Relaxed structures from a DFT study of one Se atom on free-standing monolayer h-BN with a four-atom hole (one B and its three neighbours)

They can include metastable forms, forms that only their symmetry keeps from distorting, and reference structures, such as a clean host or a free molecule. Many lattices were held, and may come from another functional. Learned potentials proposed many of the starting structures, and made any amorphous part.

A sheet (35 B, 33 N and 1 Se atoms), relaxed in r2SCAN+rVV10:
69
Lattice="14.9898 0 0 -7.4949 12.9816 0 0 0 14" pbc="T T F"
B 9.991 4.324 6.149
N -2.49 5.78 6.131
N 9.992 5.77 6.12
B -3.743 6.494 6.121
B 8.74 6.492 6.148
N -3.735 7.937 6.131
B 8.746 2.161 6.249
N -1.235 3.626 6.186
N 6.209 3.585 6.239
N 8.735 3.603 6.188
N 11.256 3.612 6.156
B -2.489 4.336 6.153
B 7.472 4.315 6.201
B -0.003 4.362 6.204
N 0.01 5.794 6.194
N 7.487 5.764 6.187
B -1.241 6.506 6.166
B 1.264 6.505 6.249
B 6.244 6.495 6.248
N -1.23 7.945 6.186
N 8.755 7.943 6.155
B -4.985 8.659 6.153
B -2.482 8.655 6.167
N -4.973 10.1 6.186
N -2.473 10.094 6.197
B -3.719 10.799 6.206
B 7.487 0.004 6.291
N 2.227 1.286 6.302
N 4.899 1.417 6.277
N 7.471 1.444 6.268
N 10.03 1.459 6.302
B 0.966 2.127 6.294
B 3.579 2.067 6.285
B 6.185 2.143 6.26
B -1.056 2.2 6.311
B 11.308 2.178 6.265
N 3.676 3.536 6.277
N 1.2 3.574 6.256
B 2.457 4.292 6.267
B 4.947 4.286 6.26
N 4.986 5.749 6.267
N 2.493 5.753 6.27
B 3.746 6.484 6.29
N 3.771 7.938 6.336
N 1.276 7.951 6.282
N 6.278 7.957 6.3
B 0.023 8.668 6.251
B 7.539 8.705 6.263
N 0.028 10.112 6.283
B -1.23 10.825 6.251
B -6.118 10.969 6.31
N -3.801 12.235 6.257
N -1.267 12.266 6.272
N 1.265 12.279 6.337
B -5.171 12.755 6.294
B -2.55 12.964 6.269
B 10.018 0.018 6.388
N 12.616 1.483 6.405
B 2.529 8.674 6.352
B 5.024 8.668 6.387
N 2.541 10.122 6.422
N 7.591 10.185 6.403
B 1.281 10.836 6.353
N 5.05 10.11 6.57
B 3.796 10.847 6.552
N 3.785 12.301 6.571
B 12.472 0.112 6.822
B 6.333 10.746 6.821
Se 6.467 12.388 7.88
